Computed values

Task: estimate the r2SCAN result for missing In atom with 2 H atoms added, near the boundary of amorphous HfO2 on amorphous In2O3 (0.8 Å into the amorphous In2O3 from interface 1) (remark: one site in one model; shallow levels aren't counted; includes a wider rearrangement of the stack).
Answer: lowest-formation-energy charge state with the Fermi level at the valence band edge of amorphous In2O3 4 e and equilibrium defect charge in the n-type limit, EF = EC of amorphous In2O3 -1 e